DFT results

Calculations on Mo₃Mn₃Ir₃SiGe₂ (space group Imm2, orthorhombic) with MACE-MPA-0 (machine-learned potential) yield a transverse sound velocity vt of the polycrystalline aggregate of 2.763 km s⁻¹ and a θD from elastic constants of 383.2 K.